We ran harmonic transition-state theory on RPBE//rev-vdW-DF2 on the reaction HCOOH* → CHOH* + O* on Rh(211) precovered with 2.8 CH2CHCH2 per nm² (1.07 nm² cell) (remark: the barrier may be too high, as the path starts above the reactants' lowest state; the layer rearranges into a higher form than its reference, and a lower one may exist) and found that its log10 of the reaction probability per collision from the gas (300 °C, if the layer doesn't block it) is -21.3.
When the loss of one H atom from adsorbed N₂H₄ to the Ru(0001) surface, leaving NH₂NH* and H*, at a PF₃ precoverage of 2.9 per nm² (A = 1.02 nm²) is calculated with harmonic transition-state theory on r²SCAN+rVV10//rev-vdW-DF2 (remark: the same calculation in rev-vdW-DF2 missed its lab check on clean surfaces' barriers; any barrier to entering the layer is left out), the log10 of the reaction probability per collision from the gas (300 °C, if the layer doesn't block it) is 0.0.
When the loss of one H atom from adsorbed CH₃CH(CH₃)OH to the Mo(110) surface, leaving CH₃CH(CH₂)OH* and H*, at a C₆H₆ precoverage of 1.7 per nm² (A = 1.75 nm²) is calculated with harmonic transition-state theory on rev-vdW-DF2 (remark: this method missed its lab check on clean surfaces' barriers; any barrier to entering the layer is left out; may be too fast, as any rise to the separated fragments isn't counted), the log10 of the reaction probability per collision from the gas (300 °C, if the layer doesn't block it) is -4.3.